{"compound": "Zn on Hf's site near the interface of amorphous HfO2 on amorphous In3GaZn2O8", "system": "0.9 Å into the amorphous HfO2 from interface 2, at a site bonded to 8 O", "method": "TASK", "remark": "one site in one model; shallow levels aren't counted; includes a wider rearrangement of the stack", "stable charge with the Fermi level at the VBM of amorphous In3GaZn2O8 [e]": 2, "stable charge with the Fermi level at the CBM of amorphous In3GaZn2O8 [e]": -2}